DFT results

bare zinc-blende ZnS(110), Br atom (bonded to Zn of the surface; accepting an H bond from S) of reacted HBr (split into Br (on Zn) and H (on S)), coverage 0.82 per nm²; r2SCAN+rVV10 (remark: other products may be lower); Br(adsorbate)-Zn(surface) bond distance: 2.43 angstrom; d(H···A) of the H-bond accepted from S: 2.00 angstrom; height above the topmost non-hydrogen atom of the adsorbate-free surface: 1.7 angstrom